DFT results

1. BaGaBi₂ intermetallic (I4/mmm, tetragonal), (101) surface: r2SCAN+rVV10 WF 3.86 eV
2. Ca2Ge3O8 (C2/m): DFT-PBEsol E_f -2.27 eV/atom
3. titanium vanadium oxide Ti₁₅VO₂₄ (P1, triclinic): DFT (r2SCAN) volume 10.3 Å^3/atom
4. PZN (Pb₃ZnNb₂O₉) (Cm, monoclinic): DD-r2SCANH with spin-orbit coupling theoretical bandgap energy 3.86 eV